Simulation summary

formula	space group	method	result
Sc4Ru3Ge	R-3m	r²SCAN	reflectance (450 nm) 43 %; reflectance (550 nm) 42 %; reflectance (633 nm) 50 %; reflectance (650 nm) 51 %
Li3CoGa3O8	R-3m	r²SCAN+U	volume 9.2 Å³/atom
La2Rh4Bi3	Cmce	r²SCAN	absorption of a small sphere in water (400 to 700 nm) 14 μm²/μm³; absorption of a small sphere in water (700 to 1350 nm) 5.2 μm²/μm³
Rb2LiBS3	C2	r²SCAN+rVV10	volume 24.9 Å³/atom